Computed values

When PbSi$_{2}$N$_{4}$ [Pm, No. 6] is calculated with GFN1-xTB (tight binding), the bulk modulus is 123 GPa.
When ordered Sb$_{2}$SeS$_{0.5}$Te$_{1.5}$ [C2/m, No. 12] is calculated with DFT-r2SCAN (remark: doubtful: it includes the strain energy of another functional's geometry), the ΔE$_{f}$ is -0.16 eV/atom.
When a neutral vacancy on the Sc sublattice in a sheet of ScGaS$_{3}$ (35 atoms/cell) is calculated with DFT-PBE (remark: doubtful), the work function Φ is 6.94 eV.
We ran DFT-r2SCAN on As at the Si position (next to 4 Hf, 2 Si and 3 Ti) in ordered Hf$_{0.5}$Ti$_{0.5}$Si [P2$_{1}$/m, No. 11] (1-in-16 replacement) (remark: doubtful: it includes the strain energy of another functional's geometry) and found that its substitution energy E$_{sub}$ is 0.38 eV.
When a SnGe$_{2}$SeTe$_{2}$(11$\bar{2}$0) slab [P3m1, No. 156] (film 4.2 angstroms in thickness) is calculated with HSE06@PBE, the calculated E$_{g}$ (direct) is 1.421 eV.
When the (001) surface of rock-salt HfN [Fm-3m] (11.2 Å film) is calculated with DFT-PBE, the DOS within ~0.2 eV of E$_{F}$ is 0.316 states/eV per atom.
When a neutral vacancy on the Sb sublattice in SnBiSbTe$_{4}$ [R3m, No. 160] (relative to the pure elements, supercell of 28 atoms) is calculated with r²SCAN+rVV10 (remark: doubtful: it includes the strain energy of another functional's geometry), the ΔE$_{f}$ is 1.41 eV.
When a Ti$_{5}$VN$_{6}$(100) slab [C2/m, No. 12] (film 12.6 angstroms in thickness) is calculated with DFT-r2SCAN, the average distance from each atom to its closest neighbor is 2.053 Å, the z$_{max}$ − z$_{min}$ of the slab's atomic positions is 10.71 Å and the min. internuclear distance is 1.960 Å.
When rock-salt InN [Fm-3m] is calculated with DFT-PBE (remark: doubtful), the aggregate compressional wave velocity V$_{P}$ is 5.994 km/s, the shear sound speed (polycrystalline) is 3.450 km/s and the θ$_{D}$ from elastic constants is 480.6 K. Experiment gives InN (P63mc) a Debye temperature of 660 K (calorimetric, fit over narrow temperature range, heat capacity Debye fit).
We ran rev-vdW-DF2 on Mg at the Sc position in Sc$_{2}$Ge$_{2}$S$_{5}$ [P$\bar{3}$m1, No. 164] (1-in-8 replacement) and found that its substitution energy E$_{sub}$ is 2.43 eV.
We ran DFT (LDA) on a neutral vacancy on the As sublattice (next to 1 Al and 3 Ga) in CuPt-ordered Ga$_{0.5}$Al$_{0.5}$As (relative to the pure elements, supercell of 28 atoms) (remark: doubtful: it includes the strain energy of another functional's geometry) and found that its ΔE$_{f}$ is 3.79 eV.
When neutral As on the Bi site (site 2 of 7) in Bi$_{7}$AsSe$_{4}$ [P3m1, No. 156] (36 atoms/cell) is calculated with DFT-PBE, the mean outward relaxation of the nearest neighbours around the defect is -0.057 Å and the maximum host-atom displacement Δr$_{max}$ is 0.101 Å.
When the (11$\bar{2}$0) surface of gallium oxide (Ga$_{2}$O$_{3}$) [R$\bar{3}$, No. 148] (film 10.2 angstroms in thickness) is calculated with HSE06@PBE, the electron affinity (EA) is 5.41 eV. When Ga2O3 (C2/m) is measured, the electron affinity is 4 eV (approximate).
We ran MACE-MPA-0 (machine-learned potential) on FeNiZnSn [P4mm, No. 99] (remark: doubtful: it relaxed to a cell whose proportions differ from the given one's by over 8%) and found that its lowest zone-center optical phonon frequency (negative if imaginary) is 114.7 cm-1.
When a SnGe$_{2}$Se$_{3}$(11$\bar{2}$0) slab [P3m1, No. 156] (film 8.0 angstroms in thickness) is calculated with DFT-PBE (remark: doubtful: it includes the strain energy of another functional's geometry), the E$_{surf}$ is 0.17 J/m^2.
When a GaAl$_{2}$As$_{3}$(100) slab [Imm2, No. 44] (film 10.2 angstroms in thickness) is calculated with HSE06@PBE, the electron affinity (EA) is 4.10 eV.
We ran PET-OMAD-S (machine-learned potential) on an ordered Zr$_{0.5}$Ti$_{0.5}$Ge(010) slab [Amm2, No. 38] (film 7.7 angstroms in thickness) and found that its E$_{surf}$ is 1.64 J/m^2.
We ran DFT-PBEsol on GeSi$_{5}$C$_{5}$Sn [Cm, No. 8] and found that its a is 5.672 Å, its b is 9.971 Å and its c is 5.722 Å.
When NbMoS$_{4}$ [P$\bar{6}$m2, No. 187] is calculated with SCAN, the DOS within ~0.4 eV of E$_{F}$ is 0.348 states/eV per atom.
We ran rSCAN on the neutral H self-interstitial in orthorhombic calcium hydride (Ca-rich environment, 24 atoms per supercell) (remark: doubtful: it includes the strain energy of another functional's geometry) and found that its ΔE$_{f}$ is 2.81 eV.
When W$_{3}$Ti$_{5}$Si$_{6}$Ge$_{2}$ [Pmm2, No. 25] is calculated with optB86b-vdW (remark: doubtful: it includes the strain energy of another functional's geometry), the ΔE$_{f}$ is -0.31 eV/atom.
When TaNb$_{2}$Co$_{3}$Ge$_{2}$Si [Amm2, No. 38] is calculated with DFT-PBEsol, the degree of spin polarisation around E$_{F}$ is -3.12 %, the highest spin moment of any atom is 0.379 μB and the ΔE$_{mix}$ vs. P$\bar{6}$2m Nb$_{3}$Co$_{3}$Ge$_{2}$Si and P$\bar{6}$2m Ta$_{3}$Co$_{3}$Ge$_{2}$Si is -1.414 meV atom⁻¹.
We ran DFT-PBE on an AgCu$_{2}$AuSn$_{2}$(100) slab [I4mm, No. 107] (film 4.2 angstroms in thickness) and found that its work function Φ is 4.23 eV.
When a SnGe$_{4}$Si(100) slab [Imm2, No. 44] (8.2 Å layer with hydrogen surface passivation) is calculated with DFT-PBEsol, the electron affinity (EA) is 3.72 eV.